In-Ga-Zn oxide (amorphous, 3:2:1 metal atomic ratio), O atom (neighbours Ga at 1.82 Å (which has 4 O), Zn at 1.95 Å (4 O), In at 2.10 Å (6 O); 3.83 Å from the defect) at an O vacancy holding one H (charge -1; as H on metal; the missing O was bonded to 1 In and 2 Ga; nearest metals Ga at 1.8 Å, In at 2.4 Å, Ga at 2.8 Å, In at 3.4 Å and Ga at 3.5 Å) / r2SCAN ΔSCF (remark: not checked against measurements; a learned potential made the glass; it may ionize in a larger cell; metals trap two of the electrons, and in HSE06 such forms are almost never as stable as charge +1; without the cell's charged background, about 0.2 eV higher per unit of positive charge) / O 1s core-level binding energy shift relative to the O average in the defect-free film 0.08 eV
HfZrO4 (Pc), V_O–Ga_Hf pair, polar orthorhombic phase, Hf and Zr in alternate (001) planes, charge -3, on the O site with 2 Hf at 2.04 to 2.14 Å and 1 Zr at 2.17 Å, atom: O with 1 Ga at 2.05 Å and 2 Zr at 2.05 to 2.06 Å, 2.1 Å from the defect / PBEsol ΔSCF on r2SCAN geometries (remark: such values missed their lab check) / O 1s BE shift referenced to the same crystallographic site in the pristine host -0.68 eV / O 1s core-level shift with respect to the site-averaged pristine bulk value -0.90 eV
monoclinic HfO2(-111) hydroxylated to 2.3 bridged and 2.3 terminal OH groups/nm², O atom (in C2CoNO3; bonded to N) of the adsorbed product of the step Co(CO)3(NO) → Co(CO)2(NO)* + CO, surface coverage 0.76 nm⁻² / r2SCAN ΔSCF on r2SCAN+rVV10 geometries (remark: not checked against measurements; the product may have lower forms; less sure, as electrons probably drifted into a level that the hole pulls down) / ΔBE(O 1s) vs. O bonded to N in Co(CO)3(NO)(g) -1.95 eV / O 1s core-level shift minus its initial-state part, relative to O bonded to N in gas-phase Co(CO)3(NO) -1.23 eV
(101) surface of α-cristobalite SiO2 with a single-silanol density of 4.9 nm⁻², O atom (in C6H15O6Si; bonded to H and O; accepting an H bond from O, donating an H bond to O) of the adsorbed product of the step O-Si(OEt)3* + O3 → O-Si(OEt)2(OCHMe-OOOH)* (earlier: Si(OEt)4 binds at O-H and loses OEt as EtOH), surface coverage 0.61 nm⁻² / r2SCAN ΔSCF on r2SCAN+rVV10 geometries (remark: not checked against measurements; the product may have lower forms; less sure, as electrons probably drifted into a level that the hole pulls down) / O 1s core-level shift (CLS) from O bonded to O in the free O3 molecule -1.59 eV / O 1s binding-energy shift due to final-state effects (relative to O bonded to O in O3 gas) -1.25 eV